Formula & Space group & Case & Theory & Result \\
\hline
InHf3N2 & P63/mmc & - & DFT-LDA & formation energy per atom -1.5 eV/atom \\
ordered Ba₀.₅Ca₀.₅Sn & Pmmn & (001) facet & r2SCAN meta-GGA & specific surface energy 0.3 J/m^2 \\